Simulation summary

InZnTi4O2 [P-6m2, No. 187]
functional: HISS
theoretical band gap Eg: 0.00 eV

CuInLa2Si2 [P-6m2, No. 187]
functional: MACE-MPA-0 (machine-learned potential)
atomic volume: 23.8 Å³/atom